## monoclinic As2 Li1 O6 Ta1 (space group C2)
r2SCAN shifted to the HSE06 gap results
long-wavelength refractive index: 1.95
electronic part of the relative permittivity (εel): 3.82
refractive index at 589 nm: 2.00
zero-frequency electronic birefringence Δn(0): 0.168
Δn at 589 nm: 0.187
Abbe no.: 30

## KNaCuSi4O10 (space group P-1)
r2SCAN shifted to the HSE06 gap results
long-wavelength refractive index: 1.53
electronic part of the relative permittivity (εel): 2.33
refractive index at 589 nm: 1.54
zero-frequency electronic birefringence Δn(0): 0.033
Δn at 589 nm: 0.036
Abbe no.: 75
lab value: refractive index 1.574 (litidionite, triclinic, at 589 nm, single value)

## monoclinic I6 Pb5 S2 (space group C2/m)
r2SCAN shifted to the HSE06 gap + SOC results
long-wavelength refractive index: 2.76
electronic part of the relative permittivity (εel): 7.64
refractive index at 589 nm: 3.22
zero-frequency electronic birefringence Δn(0): 0.152
Δn at 589 nm: 0.243
direct absorption onset at α = 1 μm⁻¹: 2.26 eV

## hexagonal Cr3 O8 Zn2 (space group P6_3mc)
r2SCAN+U shifted to the HSE06 gap results
long-wavelength refractive index: 2.58
electronic part of the relative permittivity (εel): 6.67
refractive index at 589 nm: 3.45
zero-frequency electronic birefringence Δn(0): 0.452
Δn at 589 nm: 1.201
direct absorption onset at α = 1 μm⁻¹: 1.97 eV

## Sr3(AsO4)2 (space group R-3m)
r2SCAN shifted to the HSE06 gap results
long-wavelength refractive index: 1.76
electronic part of the relative permittivity (εel): 3.10
refractive index at 589 nm: 1.78
zero-frequency electronic birefringence Δn(0): 0.010
Δn at 589 nm: 0.010
Abbe no.: 58

## paraelectric SbSI
r2SCAN+rVV10 shifted to the HSE06 gap results
long-wavelength refractive index: 3.08
electronic part of the relative permittivity (εel): 9.49
refractive index at 589 nm: 3.63
zero-frequency electronic birefringence Δn(0): 0.625
Δn at 589 nm: 0.983
direct absorption onset at α = 1 μm⁻¹: 2.42 eV
lab value: SbSI (phase not stated): refractive index 3.8 (single crystal, greatest principal value, typical value), electronic permittivity 10 (along c, 295 K)

## cubic Cl3 Fr1 Yb1 (space group Pm-3m)
r2SCAN shifted to the HSE06 gap + SOC results
long-wavelength refractive index: 1.76
electronic part of the relative permittivity (εel): 3.11
refractive index at 589 nm: 1.83
direct absorption onset at α = 1 μm⁻¹: 2.69 eV
calculated absorption onset energy minus bandgap: 0.33 eV
direct absorption onset at α = 10 μm⁻¹: 3.06 eV

## monoclinic Ge1 Rb1 S4 Y1 (space group P2_1/m)
r2SCAN+rVV10 shifted to the HSE06 gap results
long-wavelength refractive index: 2.19
electronic part of the relative permittivity (εel): 4.78
refractive index at 589 nm: 2.27
zero-frequency electronic birefringence Δn(0): 0.096
Δn at 589 nm: 0.118
Abbe no.: 18

## cubic Hg1 Po1 Rb2 (space group Fm-3m)
r2SCAN+rVV10 shifted to the HSE06 gap results
long-wavelength refractive index: 2.53
electronic part of the relative permittivity (εel): 6.42
refractive index at 589 nm: 3.17
direct absorption onset at α = 1 μm⁻¹: 2.40 eV
calculated absorption onset energy minus bandgap: 0.11 eV
direct absorption onset at α = 10 μm⁻¹: 2.53 eV

## triclinic F1 O3 Ta1 Zn1 (space group P-1)
r2SCAN shifted to the HSE06 gap results
long-wavelength refractive index: 1.87
electronic part of the relative permittivity (εel): 3.50
refractive index at 589 nm: 1.90
zero-frequency electronic birefringence Δn(0): 0.152
Δn at 589 nm: 0.161
Abbe no.: 42

## monoclinic Br8 Cs1 Fe2 Pb1 (space group Cm)
r2SCAN+U+rVV10 shifted to the HSE06 gap results
long-wavelength refractive index: 1.93
electronic part of the relative permittivity (εel): 3.74
refractive index at 589 nm: 2.01
zero-frequency electronic birefringence Δn(0): 0.056
Δn at 589 nm: 0.143
direct absorption onset at α = 1 μm⁻¹: 1.97 eV

## tetragonal Li1 Mg4 O12 V3 (space group I-42d)
r2SCAN shifted to the HSE06 gap results
long-wavelength refractive index: 1.96
electronic part of the relative permittivity (εel): 3.84
refractive index at 589 nm: 2.01
zero-frequency electronic birefringence Δn(0): 0.070
Δn at 589 nm: 0.077
Abbe no.: 27

## monoclinic Mn7 O20 Sr7 (space group P2/m)
r2SCAN+U shifted to the HSE06 gap results
long-wavelength refractive index: 2.67
electronic part of the relative permittivity (εel): 7.14
refractive index at 589 nm: 4.44
zero-frequency electronic birefringence Δn(0): 0.495
Δn at 589 nm: 3.649
direct absorption onset at α = 1 μm⁻¹: 2.03 eV

## β-BiF3
r2SCAN shifted to the HSE06 gap results
long-wavelength refractive index: 1.85
electronic part of the relative permittivity (εel): 3.43
refractive index at 589 nm: 1.88
zero-frequency electronic birefringence Δn(0): 0.005
Δn at 589 nm: 0.004
Abbe no.: 42
lab value: BiF3 (cubic, Fm-3m): refractive index 1.74 (at 589 nm)

## monoclinic Cl4 Mn1 Tl2 (space group P2_1/m)
r2SCAN+U+rVV10 shifted to the HSE06 gap results
long-wavelength refractive index: 1.94
electronic part of the relative permittivity (εel): 3.77
refractive index at 589 nm: 2.00
zero-frequency electronic birefringence Δn(0): 0.073
Δn at 589 nm: 0.082
Abbe no.: 24

## Na2UN3 (space group C2/m)
r2SCAN shifted to the HSE06 gap results
long-wavelength refractive index: 2.96
electronic part of the relative permittivity (εel): 8.73
refractive index at 589 nm: 2.22
zero-frequency electronic birefringence Δn(0): 1.214
Δn at 589 nm: 2.421
direct absorption onset at α = 1 μm⁻¹: 1.08 eV

## triclinic Ag1 F5 Zn1 (space group P-1)
r2SCAN shifted to the HSE06 gap results
long-wavelength refractive index: 1.86
electronic part of the relative permittivity (εel): 3.45
refractive index at 589 nm: 2.11
zero-frequency electronic birefringence Δn(0): 0.578
Δn at 589 nm: 0.835
direct absorption onset at α = 1 μm⁻¹: 2.23 eV

## monoclinic F8 Ge1 Sr2 (space group C2/m)
r2SCAN shifted to the HSE06 gap results
long-wavelength refractive index: 1.43
electronic part of the relative permittivity (εel): 2.06
refractive index at 589 nm: 1.44
zero-frequency electronic birefringence Δn(0): 0.021
Δn at 589 nm: 0.022
Abbe no.: 110

## monoclinic F5 Ir1 Sr1 (space group C2/c)
r2SCAN shifted to the HSE06 gap results
long-wavelength refractive index: 1.57
electronic part of the relative permittivity (εel): 2.46
refractive index at 589 nm: 1.60
zero-frequency electronic birefringence Δn(0): 0.098
Δn at 589 nm: 0.140
Abbe no.: 25

## GaHCl2 (space group C2/c)
r2SCAN+rVV10 shifted to the HSE06 gap results
long-wavelength refractive index: 1.74
electronic part of the relative permittivity (εel): 3.02
refractive index at 589 nm: 1.77
zero-frequency electronic birefringence Δn(0): 0.033
Δn at 589 nm: 0.034
Abbe no.: 40

## orthorhombic As1 Ca1 Sb1 Sr1 Zn1 (space group Cmc2_1)
r2SCAN+rVV10 shifted to the HSE06 gap results
long-wavelength refractive index: 3.10
electronic part of the relative permittivity (εel): 9.58
refractive index at 589 nm: 3.70
zero-frequency electronic birefringence Δn(0): 0.088
Δn at 589 nm: 0.289
direct absorption onset at α = 1 μm⁻¹: 1.50 eV

## monoclinic C13H8Cu2N2O5 (space group C2/c)
r2SCAN+rVV10 shifted to the HSE06 gap results
long-wavelength refractive index: 1.78
electronic part of the relative permittivity (εel): 3.17
refractive index at 589 nm: 1.83
zero-frequency electronic birefringence Δn(0): 0.197
Δn at 589 nm: 0.218
Abbe no.: 20

## monoclinic Ge1 Pt2 Sn1 Ti2 (space group Pm)
r2SCAN shifted to the HSE06 gap results
long-wavelength refractive index: 4.06
electronic part of the relative permittivity (εel): 16.5
refractive index at 589 nm: 5.72
zero-frequency electronic birefringence Δn(0): 0.006
Δn at 589 nm: 0.089
direct absorption onset at α = 1 μm⁻¹: 1.92 eV

## CeGdO2S (space group P3m1)
r2SCAN shifted to the HSE06 gap results
long-wavelength refractive index: 2.15
electronic part of the relative permittivity (εel): 4.61
refractive index at 589 nm: 2.24
zero-frequency electronic birefringence Δn(0): 0.013
Δn at 589 nm: 0.040
Abbe no.: 9.4